{"compound": "CSi", "space_group": "F-43m, #216", "system": "Si-site V at the 90° C-core Shockley partial, Burgers vector 1/6⟨112⟩, line along ⟨110⟩, glide plane (111), core structure: glide set, with the double-period reconstruction, one defect per 12.3 Å of line", "method": "DFT (r2SCAN)", "shortest interatomic distance to V at the core in charge state 0 [Å]": 1.91, "q_Löwdin(V) at the dislocation core, defect charge q = 0 [e]": 1.11, "Hirshfeld moment on the V atom at the dislocation core (q = 0) [μB]": 0.95, "lowest-energy site to core center distance (q = 0) [Å]": 0.7, "excess Voronoi volume, in the undecorated dislocation core, of the lowest-energy site for defect charge 0 [%]": 5.1}
{"compound": "regular silicon-silicon bond near the interface of SiO2 with (001) silicon (structural model 3)", "system": "1.6 Å into the Si from interface 1, total charge 0, reaction: Si-Si + NH3 → Si-NH2 + H-Si", "method": "r2SCAN+rVV10", "remark": "one path at one site in one model; not checked against measurements", "reaction energy, ΔE [eV]": 1.07}
{"compound": "cubic Y2O3", "space_group": "Ia-3", "system": "Zn on Y's site, on the Y site with 6 O neighbours at a mean 2.28 Å, net spin 3 μB at charge +2 and 2 μB at charge +1, in a metastable form at charge +1", "method": "DD-r2SCAN", "remark": "the same atoms are lower as another defect; the spin is unsure; such values missed their lab check", "FWHM at 0 K of the luminescence from electron capture by a centre of charge +2 [eV]": 0.48}
{"compound": "amorphous SiO2 with 4.1 OH per nm²", "system": "band of the Si-O stretch of O bonded to C and Si (mixed with the C-C stretch of CH3 bonded to C; one mode per cell) at the reacting site after the step O-H* + SiMe3(OEt) → O-SiMe2(OEt)* + CH4, 1.5 nm² cell", "method": "DFT (PBEsol)", "remark": "not checked against measurements; one small patch, and a learned potential made the glass; the product may have lower forms", "infrared intensity I⊥ (per cell, field perpendicular to the surface plane) [km/mol]": 2.3}
{"compound": "HfZrO4", "space_group": "Pc", "system": "Al on Zr's site next to F on O's site, polar orthorhombic phase, Hf and Zr in alternate (001) planes, charge -1, spin 1/2, on the O site with 1 Hf and 2 Zr at a mean 2.11 Å, about C1 symmetry, nucleus: O with 2 Zr at 2.11 to 2.31 Å and 2 Hf at 2.13 to 2.18 Å, 2.31 Å from the atom with the most spin", "method": "r2SCAN on HSE06 geometries", "CQ(¹⁷O) [MHz]": -1.08, "Voronoi atomic spin population ρ [electrons]": 0.078}
{"compound": "Al3Hf", "space_group": "I4/mmm, #139", "system": "unsupported Ø 1.28 nm nanowire with [110] axial orientation, made, tI8 D0₂₂ lattice, 42 atoms per period along the axis, as Al31Hf11", "method": "DFT (r2SCAN)", "average change in bond distances from the unrelaxed bulk cut to the optimized geometry [%]": -1.2, "maximum transverse internuclear separation d_max in the wire [Å]": 11.4}
{"compound": "amorphous indium gallium zinc oxide with an atomic ratio of In:Ga:Zn = 1:4:1", "system": "In atom (bonded to 4 O; 2.88 Å from the defect) at an O vacancy holding two H (charge +2; as one H on metal and a hydroxyl; the missing O was bonded to 3 Ga; nearest metals Ga at 1.5 Å, Zn at 2.9 Å, Ga at 3.0 Å, Ga at 3.0 Å and Ga at 3.0 Å)", "method": "DFT (r2SCAN)", "remark": "not checked against measurements; a learned potential made the glass; includes a lasting rearrangement of the glass; without the cell's charged background, about 0.2 eV higher per unit of positive charge; with the core hole its sign may differ", "initial-state indium 1s core-electron binding energy minus its mean value in the film without defects [eV]": 0.30, "In 1s binding energy shift in the initial-state approximation, relative to the same atom without the defect [eV]": -0.08}
{"compound": "Si0.5Ge0.5(100)(2×1) with one Cl per dimer atom", "system": "etch step Cl(g) → Cl (on its neighbour Si), with none of the surface's bonds parted (the first reaction of Cl• near the Si-Si back bond of (*GeCl)(*Si)2SiCl), near the site: one Si atom starts bonded to Si at 2.35, Ge at 2.38, Ge at 2.40, Ge at 2.40 Å, 1.22 nm² cell", "method": "rev-vdW-DF2//r2SCAN+rVV10", "remark": "r2SCAN+rVV10 missed its lab check on barriers; another bond may react more easily; its electronic state is in doubt; one random arrangement of the alloy; semilocal DFT tends to lower or remove radicals' barriers; the etchant has already bound at the start; the saddle may be that of another motion; without the halogen atom's spin-orbit coupling", "transition-state energy relative to the separated reactants [eV]": -1.75}
{"compound": "an adlayer of CH3O on Co/Si-terminated CoSi2(110)", "system": "1.21 nm² cell", "method": "RPBE//rev-vdW-DF2", "remark": "not checked against measurements", "Ē_f per adsorbate (θ = 0.8 nm⁻², zero of energy: CH4(g), H2O(g), H2(g)) [eV]": 0.56, "Ē_f per adsorbate (θ = 3.3 nm⁻², zero of energy: CH4(g), H2O(g), H2(g)) [eV]": 0.69, "Ē_f per adsorbate (θ = 4.9 nm⁻², zero of energy: CH4(g), H2O(g), H2(g)) [eV]": 0.87, "Ē_f per adsorbate (θ = 6.6 nm⁻², zero of energy: CH4(g), H2O(g), H2(g)) [eV]": 0.98, "Ē_f per adsorbate (θ = 8.2 nm⁻², zero of energy: CH4(g), H2O(g), H2(g)) [eV]": 1.19, "Ē_f per adsorbate (θ = 9.9 nm⁻², zero of energy: CH4(g), H2O(g), H2(g)) [eV]": 1.50}
{"compound": "pristine (010) face of beta-Ga2O3", "system": "band of the symmetric N-C stretch of CH3 bonded to N (one mode per cell) at the reacting site after the step SiMe3(NMe2) → SiMe3* + NMe2*, 1.4 nm² per periodic cell", "method": "rev-vdW-DF2", "remark": "not checked against measurements; the product may have lower forms", "infrared intensity I⊥ (per cell, field perpendicular to the surface plane) [km/mol]": 33}
{"compound": "tetragonal (P42/nmc) HfO2 with La on 3.12% of the cation sites and V on 3.12% of the cation sites", "system": "stress-free, one quasi-random Hf30LaVO64 cell", "method": "DFT-LDA", "remark": "not checked against measurements; the tetragonal cell is distorted, and is tetragonal only on average", "average high-frequency dielectric constant ε∞": 5.24}
{"compound": "monoclinic O2Zr", "system": "missing O atom next to Zr-site Ca, charge -1, spin 1/2, on the O site with 3 Zr at a mean 2.09 Å, about C1 symmetry, nucleus: Zr with 7 O at 2.06 to 2.27 Å, 3.4 Å from the atom with the most spin", "method": "DD-PBE0 on HSE06 geometries", "Voronoi atomic spin population ρ [electrons]": 0.007}